r²SCAN+rVV10 shifted to the HSE06 gap run on N2H8P2O6F2 (C2/c) finished: refractive index at long wavelengths = 1.49, electronic permittivity = 2.23, refractive index at 589 nm = 1.50, birefringence at long wavelengths = 0.066, birefringence at 589 nm = 0.069, Abbe number = 91
r²SCAN+rVV10 run on C2H8Hg3NSb3Se8 (Aem2) finished: distance to the next valence band = 0.00 eV
r²SCAN run on InAgBa2 (P4/mmm) finished: volume = 36 Å³/atom
r²SCAN+rVV10 run on Y2Cl3 (C2/m) finished: electron mass (along b) = 0.97 m_e, electron mass (at 7° from c) = 1.5 m_e, electron mass (at 7° from the normal to the bc plane) = 5.4 m_e
r²SCAN run on LaCoNiSi2 (I-4m2) finished: mean Bader charge (La) = 1.52 e, mean Bader charge (Co) = -0.38 e, mean Bader charge (Ni) = -0.52 e, mean Bader charge (Si) = -0.31 e
r²SCAN run on Zr2Sc6Y (P-6m2) finished: site moments (Y) = 0.29 μB
r²SCAN run on Cu3AgF6 (C2/m) finished: shear modulus = 13.8 GPa, Young's modulus = 38.8 GPa, Poisson ratio = 0.41, density = 5.49 g/cm³, hydrostatic bulk modulus = 49.7 GPa, universal anisotropy index = 8.3
r²SCAN+U+rVV10 run on CoSeO3·H2O (P21/c) finished: hole density of states mass = 7.2 m_e, effective density of valence states at 300 K = 4.8e+20 per cm³, distance to the next valence band of its spin = 0.00 eV